Simulation summary

Compound	Symmetry	System	Method	Result
ordered Ga0.4Al0.6As	R3m	-	BLYP	cell volume per atom 25.1 Å3/atom
SnPtS4	-	sheet	PBEsol	ionization potential (IP) 6.07 eV
hcp scandium	-	-	PW91	electronic density of states near the Fermi level (within about 0.2 eV) 1.992 states/eV per atom; average band velocity magnitude at EF 2.361 10⁵ m/s
ordered W0.875Mo0.125	P-4m2	-1.6% strain applied along the [001] axis	PBE	cell volume per atom 16.2 Å3/atom
TiSSe	C2/m	-	PBE+D3(BJ)	electronic density of states at the Fermi level N(EF) 0.211 states/eV per atom; G_VRH 32.18 GPa; Hill Young's modulus EH 77.35 GPa
Ir3Ga	P6_3/mmc	-	PBEsol	electronic density of states near the Fermi level (within about 0.2 eV) 0.998 states/eV per atom
epsilon-iron	-	-	LDA	electronic density of states near the Fermi level (within about 0.2 eV) 1.135 states/eV per atom; average band velocity magnitude at EF 3.966 10⁵ m/s
InGa4AlP6	Cm	+1.5% equibiaxial strain in (100)	HSE06@PBE	computed direct band gap 2.080 eV